{"compound": "ordered Mg0.625Zn0.375", "space_group": "#12", "system": "gallium dopant on a zinc site (next to 8 Mg and 4 Zn), 1 in 12", "method": "r2SCAN meta-GGA", "mean density of states in a window of roughly ±0.4 eV centred on E_F [states/eV per atom]": 0.299}
{"compound": "NbWSi2C4", "space_group": "#156", "method": "r2SCAN meta-GGA", "computed band gap [eV]": 0.00}
{"compound": "SrLaGa2", "space_group": "#2", "method": "vdW-DF-cx", "mean density of states in a window of roughly ±0.4 eV centred on E_F [states/eV per atom]": 0.864}
{"compound": "K2OsBr6", "space_group": "C2/m", "system": "(001) surface, 11.9 Å film", "method": "r2SCAN meta-GGA", "magnetic moment per atom [Bohr magnetons per atom]": 0.22}
{"compound": "Ti3Se4", "space_group": "#176", "system": "gallium dopant on a titanium site, 8.33% Ga", "method": "r2SCAN meta-GGA", "a-axis length [Å]": 9.874, "c [Å]": 3.642, "average of the 6 shortest interatomic distances from the doping site [Å]": 2.654, "relative variation of the volume per atom [%]": 1.673}
{"compound": "Hf2Al", "space_group": "#140", "system": "silicon dopant on an aluminum site, 25% Si", "method": "GGA-PBEsol", "mean density of states in a window of roughly ±0.4 eV centred on E_F [states/eV per atom]": 0.969}
{"compound": "SrAg2AlSe4", "space_group": "#23", "system": "(001) facet, 11.7 Å film", "method": "GGA-PBEsol", "mean density of states in a window of roughly ±0.2 eV centred on E_F [states/eV per atom]": 0.280}
{"compound": "CdSnS2", "space_group": "#123", "system": "neutral cadmium self-interstitial, 32-atom cell", "method": "r²SCAN+rVV10", "maximum atomic displacement in the host lattice [Å]": 0.606}
{"compound": "NiAs-type TiSe", "system": "molybdenum dopant on a titanium site, 1 in 18", "method": "HSE06 hybrid DFT", "remark": "doubtful: the k-mesh, or the interpolation on it, may be too coarse", "mean density of states in a window of roughly ±0.4 eV centred on E_F [states/eV per atom]": 0.442}
{"compound": "Hf3Rh3Ni2B", "space_group": "P-62m", "system": "neutral Hf-on-Rh antisite, 27-atom cell", "method": "r2SCAN meta-GGA", "mean density of states in a window of roughly ±0.4 eV centred on E_F [states/eV per atom]": 0.403}
{"compound": "InAl2As3", "space_group": "Pmn21", "system": "(100) surface, 8.2 Å film", "method": "HSE06 hybrid DFT", "valence band maximum below the vacuum level [eV]": 5.70}
{"compound": "Pd3Te8", "space_group": "R-3", "system": "neutral Pd-on-Te antisite (4-fold site), 33-atom cell", "method": "optPBE-vdW", "mean density of states in a window of roughly ±0.4 eV centred on E_F [states/eV per atom]": 0.556}
{"compound": "Mg3BN3", "space_group": "#194", "system": "selenium dopant on a boron site, 12.5% Se", "method": "B3LYP", "computed E_LUMO − E_HOMO [eV]": 1.819, "total magnetic moment per cell [μB]": 1, "highest spin magnetic moment among all atomic sites [μB]": 0.189}
{"compound": "Sc8Fe2InGa5", "space_group": "I4/mmm", "method": "vdW-DF2", "mean density of states in a window of roughly ±0.4 eV centred on E_F [states/eV per atom]": 0.540}
{"compound": "HfSe3", "space_group": "P21/m", "system": "Pt substituting for Se (site 1 of 3), 1 in 24", "method": "MACE-MPA-0+D3(BJ) (machine-learned potential)", "substitutional energy [eV]": 0.76}
{"compound": "SrCa5Se6", "space_group": "#12", "system": "(010) facet, 18.9 Å film", "method": "HISS", "electron affinity (EA) [eV]": 2.20}
{"compound": "InAlBP3", "space_group": "#156", "system": "(11-20) facet, 9.3 Å film", "method": "rMS-RPBEl", "computed band gap [eV]": 0.78}
{"compound": "ordered W0.4Mo0.6S2", "space_group": "#8", "system": "two-dimensional crystal, 1 layer", "method": "r²SCAN+D3(BJ)", "heat of formation [eV per atom]": -0.96}
{"compound": "Pb8Sn2SeS5Te4", "space_group": "#38", "method": "MACE-MPA-0 (machine-learned potential)", "average volume per atom [Å³ per atom]": 30.5}
{"compound": "InGa2Al4N7", "space_group": "#160", "system": "selenium dopant on a nitrogen site (site 5 of 7), 1 in 21", "method": "GGA-PBEsol", "substitutional energy [eV]": 3.49}
{"compound": "In7FeP8", "space_group": "#42", "system": "close pair", "method": "HSE06 hybrid DFT", "remark": "doubtful: the cells may be in different spin or electronic states, so their differences needn't come from the stated change", "pair binding energy (negative = bound) [eV]": 3.522}
{"compound": "ZrSn2S4Se2", "space_group": "#12", "system": "tellurium dopant on a selenium site, 1 in 12", "method": "HSE06+D3(BJ)", "computed width of the largest electronic gap close to E_F [eV]": 1.038, "computed E_LUMO − E_HOMO [eV]": 1.038}
{"compound": "RhPS", "space_group": "#198", "method": "AM05", "threshold energy for strong absorption (10 per micrometer) [eV]": 1.834, "power reflection coefficient at 589 nm [%]": 53.50, "index of refraction at 589 nm": 5.767, "extinction coefficient k at 589 nm": 1.954, "index of refraction at 193 nm": 1.712, "extinction coefficient k at 193 nm": 2.099}
{"compound": "Ti2MoAlC2", "space_group": "P63mc", "system": "Ga substituting for Al, 1 in 8", "method": "PET-OMat-S (machine-learned potential)", "substitutional energy [eV]": 0.03}
{"compound": "CuGeAsS", "space_group": "#160", "method": "r²SCAN+SOC", "mean density of states in a window of roughly ±0.4 eV centred on E_F [states/eV per atom]": 0.092}
{"compound": "Sr2Mg2SiGe", "space_group": "#99", "system": "neutral magnesium vacancy, 24-atom cell, from the pure elements", "method": "HSE06 hybrid DFT", "remark": "doubtful: it includes the strain energy of another functional's geometry", "E_f [eV]": 2.24}
{"compound": "NbMo3Se4Te4", "space_group": "#156", "system": "iodine dopant on a tellurium site (site 2 of 4), 25% I", "method": "HISS", "remark": "doubtful: the average over energy may be far from the value at the Fermi level itself, and can even change the other way", "mean density of states in a window of roughly ±0.4 eV centred on E_F [states/eV per atom]": 0.096}
{"compound": "ZrSSe", "space_group": "#31", "system": "two-dimensional crystal, 3 layers", "method": "DFT-LDA", "electron effective mass [m0]": 0.67}
{"compound": "Y4PSe2S", "space_group": "P2/m", "system": "Br substituting for S, 1 in 4", "method": "rev-vdW-DF2", "mean density of states in a window of roughly ±0.4 eV centred on E_F [states/eV per atom]": 0.407}
{"compound": "Ti4InSiC2", "space_group": "#187", "system": "(11-20) facet, 4.6 Å film", "method": "GGA-PBEsol", "specific surface energy [J/m²]": 2.50}
{"compound": "LaPd4AlIn", "space_group": "I-4m2", "method": "vdW-DF2", "mean density of states in a window of roughly ±0.4 eV centred on E_F [states/eV per atom]": 0.446, "LaPd4In2–LaPd4Al2 mixing energy (I4/mmm endmembers as reference) [meV per atom]": 17.74}
{"compound": "Ag5In4", "space_group": "#2", "system": "neutral indium vacancy (next to 9 Ag and 3 In), 36-atom cell", "method": "GGA-PBEsol", "mean density of states in a window of roughly ±0.4 eV centred on E_F [states/eV per atom]": 0.330}